DFT results

Compound  Symmetry  experiment  Method  Result
KGe₂V₃O₉  P6₃/mmc, no. 194  -  r²SCAN+U  mean phonon frequency (K) 110 cm-1; mean phonon frequency (Ge) 302 cm-1; mean phonon frequency (V) 291 cm-1; mean phonon frequency (O) 463 cm-1
Rb₆I₅  C2/m, no. 12  -  r²SCAN+rVV10  mean phonon frequency 58 cm-1; Debye temperature of the mean phonon frequency 112 K; widest phonon gap 0 cm-1; zero point energy 10.8 meV/atom; isochoric specific heat at 298 K 0.237 J/(g K)
NbO2  C2  NbO2 (tetragonal, I41/a): Debye temperature 597.1 K (298 K, from elastic constants, Hill average from single-crystal constants, ultrasonic pulse)  r2SCAN  mean phonon frequency 360 cm-1; Debye temperature of the mean phonon frequency 690 K; widest phonon gap 51 cm-1; zero point energy 66.9 meV/atom; isochoric specific heat at 298 K 0.458 J/(g K)
MgWF₆  R3̄, no. 148  -  r²SCAN+U  mean phonon frequency (Mg) 341 cm-1; mean phonon frequency (W) 178 cm-1; mean phonon frequency (F) 292 cm-1